DFT results

PBEsol ΔSCF on r2SCAN+rVV10 geometries predicts that a C atom (in C5H2F6O2; bonded to 3 F and C; C-F 1.34 Å, C-C 1.52 Å) of reacted hexafluoroacetylacetone (enol) (inserted into a surface Si-Si bond) on F-covered Si(100)-p(2×1) with all dimers doubly occupied (one F per dimer Si) (at a coverage of 0.85/nm²) (remark: not checked against measurements; other products may be lower) has a core-level C 1s binding-energy shift (relative to C bonded to 3 F and C in gaseous Hhfac, 1.32, 1.34, 1.35 and 1.54 Å from its heavy neighbours) of -1.00 eV.
PBEsol ΔSCF on r2SCAN+rVV10 geometries gives a C atom (bonded to 2 H and 2 C; one of 2 alike) of intact adsorbed BuSH on clean TiN(100) surface (at a coverage of 0.86/nm²) (remark: not checked against measurements; the hole is probably overscreened in this small cell) a core-level C 1s binding-energy shift (relative to C bonded to 2 H and 2 C in gaseous BuSH, the lower in binding energy of 2 such, after adding the adsorbate-free surface's work function) of -1.44 eV.
RPBE ΔSCF on r2SCAN+rVV10 geometries predicts that a C atom (bonded to H, 2 C and Mo, and to Ru of the surface) of intact adsorbed Mo(C6H6)2 on Ru(0001)-(2×2) with 0.25 ML of O in hcp sites (at a coverage of 0.99/nm²) (remark: not checked against measurements; partly dissociated, with a bond stretched by over 18%; at best metastable, as a reacted form is lower; a bond of the surface opens) has a core-level C 1s binding-energy shift (relative to C bonded to H, 2 C and Mo in gaseous Mo(C6H6)2, after adding the adsorbate-free surface's work function) of -0.38 eV.
r2SCAN ΔSCF on r2SCAN+rVV10 geometries predicts that a C atom (bonded to H, 2 C and Zr; one of 5 alike) of intact adsorbed ZrCp(NMe2)3 on fluorinated monoclinic HfO₂(-111) with a surface F density of 18.3 × 10¹⁴ cm⁻² (at a coverage of 0.76/nm²) (remark: not checked against measurements; the surface is metastable, as it has a lower form; partly dissociated, with a bond stretched by over 18%; a bond of the surface opens) has a core-level C 1s binding-energy shift (relative to C bonded to H, 2 C and Zr in gaseous ZrCp(NMe2)3) of 1.28 eV, an initial-state part of the C 1s shift (relative to C bonded to H, 2 C and Zr in gaseous ZrCp(NMe2)3) of 2.02 eV and a final-state (screening) part of the C 1s shift (relative to C bonded to H, 2 C and Zr in gaseous ZrCp(NMe2)3) of -0.74 eV.
PBEsol ΔSCF on r2SCAN+rVV10 geometries predicts that a C atom (in C2H5; bonded to 3 H and C) of the adsorbed product of the step ZnEt* → Zn* + Et* (earlier: ZnEt2 dissociates at its bond to Et) on pristine monoclinic ZrO₂(-111) (at a coverage of 0.75/nm²) (remark: not checked against measurements; the product may have lower forms) has a core-level C 1s binding-energy shift (relative to C bonded to 3 H and C in gaseous ZnEt2) of -1.05 eV.
PBEsol ΔSCF on r2SCAN+rVV10 geometries gives a C atom (in C6H18N3Ti; bonded to 3 H and N; one of 6 alike) of the adsorbed product of the step O-H* + Ti(NMe2)4 → O-Ti(NMe2)3* + HNMe2 on hydroxylated β-Ga₂O₃(010) surface with 5.8 terminal and 5.8 bridging OH groups per nm² (at a coverage of 0.73/nm²) (remark: not checked against measurements; the product may have lower forms) a core-level C 1s binding-energy shift (relative to C bonded to 3 H and N in gaseous Ti(NMe2)4, a mean over 8 such atoms) of -0.34 eV.
PBEsol ΔSCF on r2SCAN+rVV10 geometries predicts that a C atom (bonded to H and 2 C; one of 5 alike) of intact adsorbed aniline on amorphous Si₃N₄ terminated with 4.3 F and 4.3 NH per nm² (at a coverage of 0.86/nm²) (remark: not checked against measurements; one small patch, and a learned potential made the glass; the surface is metastable, as it has a lower form) has a core-level C 1s binding-energy shift (relative to C bonded to H and 2 C in gaseous aniline, a mean over 5 such atoms) of -0.01 eV.
PBEsol ΔSCF on r2SCAN+rVV10 geometries gives a C atom (bonded to 2 H, N and C; C-N 1.49 Å, C-C 1.52 Å) of intact adsorbed Hf(NEtMe)4 on α-cristobalite-type SiO₂(101) with a surface fluorine concentration of 4.9 × 10¹⁸ atoms m⁻² (at a coverage of 0.61/nm²) (remark: not checked against measurements) a core-level C 1s binding-energy shift (relative to C bonded to 2 H, N and C in gaseous Hf(NEtMe)4) of 0.97 eV.
HSE06 ΔSCF on r2SCAN geometries predicts that the B_C–S_C pair in cubic diamond (carbon) (charge -1, atom: C with 3 C at 1.53 to 1.54 Å and 1 B at 1.55 Å, 1.5 Å from the defect) (remark: such values missed their lab check; one k-point can split like atoms by about 0.3 eV) has a core-level C 1s binding-energy shift (relative to the perfect crystal) of -2.02 eV.
r2SCAN ΔSCF on r2SCAN+rVV10 geometries predicts that a C atom (in C5H7O2; bonded to O and 2 C; one of 2 alike) of reacted acetylacetone (enol) (split into C5H7O2 (on Y) and H (on O)) on bixbyite (Ia-3) Y₂O₃ with a hydroxylated (111) face carrying bridging OH at an areal density of 3.1 nm⁻² (at a coverage of 0.52/nm²) (remark: not checked against measurements; other products may be lower; less sure, as electrons probably drifted into a level that the hole pulls down) has a core-level C 1s binding-energy shift (relative to C bonded to O and 2 C in gaseous Hacac, C-O 1.25 Å, C-C 1.43 to 1.50 Å) of -1.69 eV and a final-state (screening) part of the C 1s shift (relative to C bonded to O and 2 C in gaseous Hacac, C-O 1.25 Å, C-C 1.43 to 1.50 Å) of -1.39 eV.
PBEsol ΔSCF on r2SCAN+rVV10 geometries predicts that a C atom (in C9H24HfN3; bonded to 3 H and N; one of 3 alike) of the adsorbed product of the step Si-H* + Hf(NEtMe)4 → Si-Hf(NEtMe)3* + HNEtMe on hydrogen-passivated Si₀.₅Ge₀.₅(100)-2×1 surface (one H on each dimer atom) (at a coverage of 0.82/nm²) (remark: not checked against measurements; one random arrangement of the alloy; the product may have lower forms) has a core-level C 1s binding-energy shift (relative to C bonded to 3 H and N in gaseous Hf(NEtMe)4, a mean over 4 such atoms) of -0.54 eV.
r2SCAN ΔSCF on r2SCAN+rVV10 geometries predicts that a C atom (in C5H7O2; bonded to O and 3 C; one of 2 alike) of reacted acetylacetone (enol) (split into C5H7O2 (on C and Si) and H (on C)) on bare 4H-SiC(11-20) (coverage 0.93 per nm²) (remark: not checked against measurements; other products may be lower) has a core-level C 1s binding-energy shift (relative to C bonded to O and 2 C in gaseous Hacac, C-O 1.25 Å, C-C 1.43 to 1.50 Å) of -1.75 eV, an initial-state part of the C 1s shift (relative to C bonded to O and 2 C in gaseous Hacac, C-O 1.25 Å, C-C 1.43 to 1.50 Å) of -0.01 eV and a final-state (screening) part of the C 1s shift (relative to C bonded to O and 2 C in gaseous Hacac, C-O 1.25 Å, C-C 1.43 to 1.50 Å) of -1.74 eV.